crystal & symmetry & system & theory & remark & result \\
\hline
ordered SnSe$_{1.75}$S$_{0.25}$ & P3m1, no. 156 & - & r2SCAN+D3(BJ) & - & lattice constant a 7.607 Å; lattice constant c 6.192 Å \\
B1 AgCl(001) slab & - & 10.9 Å thick film & r2SCAN & doubtful: it includes the strain energy of another functional's geometry & surface energy 0.19 J/m2 \\